Computed values

crystal	symmetry	functional	shear modulus [GPa]	Young's modulus [GPa]	Poisson ratio	density [g/cm³]	hydrostatic bulk modulus [GPa]	universal anisotropy index
WNi9Al2	No. 123	r2SCAN	109	282	0.29	9.50	222	0.90
ScZrPt4Ga2	No. 187	r2SCAN	58.3	158	0.35	12.8	177	0.18
CsHgCl3	No. 145	r²SCAN+rVV10	8.2	21.3	0.30	4.74	17.8	0.75
SrVHTeO6	No. 14	r2SCAN	25.8	65.5	0.27	4.25	45.0	0.62
Ti3ZnAl2	No. 123	r2SCAN	76.1	188	0.23	4.58	118	0.97
Sc2Ti3Ga4	No. 14	r2SCAN	60.1	151	0.26	5.28	104	0.25
Ca3Ag	No. 63	r2SCAN	8.5	22.8	0.34	2.76	23.7	1.7
MgCoIn2	No. 63	r2SCAN	33.3	85.7	0.29	6.80	64.3	2.0